{"formula": "WF6 adsorbed on bare W(110)", "case": "coverage 0.88 per nm², intact", "xc": "vdW-DF2", "remark": "at best metastable, as a reacted form is lower in r2SCAN+rVV10", "shortest F-W bond length between adsorbate and surface [Å]": 2.16}